First-principles data

[vdW-DF2] atomic H adsorbed on clean Ag(111), surface concentration 0.87E14 cm-2: shortest H-Ag bond length between adsorbate and surface = 1.97 angstrom